Computed values

Hg$_4$Se$_3$S (P-43m, no. 215); PET-OMAD-S (machine-learned potential); energy relative to the composition-weighted average of HgS and HgSe in their F-43m forms: 3.173 meV/atom